{"formula": "BiSc3Te2", "case": "(001)-oriented film, around 12 Å in thickness, indices relative to the ordered structure's axes", "xc": "DFT-LDA", "near-Fermi-level density of states (DOS, window half-width ≈ 0.2 eV) [states/eV per atom]": 0.801}